an unsupported 6-cation-layer HfO2 (001) slab cleaved from the monoclinic P21/c phase (biaxial strain ε = -3%, bare surfaces) was studied in one-shot HSE06 on r²SCAN+rVV10 orbitals and geometries (remark: not checked against measurements; the k-mesh can miss a band edge), where its ionisation energy (mean of both faces) equals 8.51 eV, its mean electron affinity of the two faces equals 2.93 eV and its calculated Eg (counting any surface states) equals 5.6 eV. W on Mo's site beside O on S's site in free-standing monolayer 2H-MoS2 was studied in r²SCAN+rVV10, where its most stable charge state for EF at midgap equals 0.00 e.